Computed values

[BEEF-vdW] C1 Te2 (No. 60): calculated min. direct gap = 1.395 eV
[SCAN] half-Heusler TiCoAs (remark: doubtful): hole eff. mass (directional harmonic avg.) = 0.654 mₑ